With r2SCAN, we obtain for KCu3O4 (Cmmm, orthorhombic) a shear modulus μ of 32 GPa and an elastic modulus (E) of 81 GPa.

Calculations on La6Ir2O (P21/c, monoclinic) with r²SCAN+rVV10 yield a shear modulus μ of 20 GPa and an elastic modulus (E) of 54 GPa.

Calculations on La3Bi2Te (Immm, orthorhombic) with r2SCAN yield a shear modulus μ of 30 GPa and an elastic modulus (E) of 75 GPa.

Calculations on Sr2Fe2O5 (Fmmm, orthorhombic) with r²SCAN+U yield a shear modulus μ of 54 GPa and an elastic modulus (E) of 142 GPa.

Calculations on BaCr2As2 (I4/mmm, tetragonal) with r2SCAN yield a shear modulus μ of 30 GPa and an elastic modulus (E) of 76 GPa.

With r2SCAN, we obtain for ScPtAl5 (P4/mmm) a shear modulus μ of 67 GPa and an elastic modulus (E) of 168 GPa.

With r²SCAN+rVV10, we obtain for Zr3SiO (Cmcm) a shear modulus μ of 94 GPa and an elastic modulus (E) of 238 GPa.

Calculations on Er3Ni6Si2 (Im-3m) with r2SCAN yield a shear modulus μ of 79 GPa and an elastic modulus (E) of 197 GPa.

With r2SCAN, we obtain for Zr3PtN (Cmcm) a shear modulus μ of 85 GPa and an elastic modulus (E) of 221 GPa.

Calculations on Ir2AsO6 (C2/m, monoclinic) with PBEsol yield a shear modulus μ of 87 GPa and an elastic modulus (E) of 216 GPa.

With r²SCAN+U, we obtain for BaCo2(AsO4)2 (R-3, rhombohedral) a shear modulus μ of 41 GPa and an elastic modulus (E) of 102 GPa.

With r2SCAN, we obtain for Pd14AgSb (P4/mmm) a shear modulus μ of 42 GPa and an elastic modulus (E) of 118 GPa.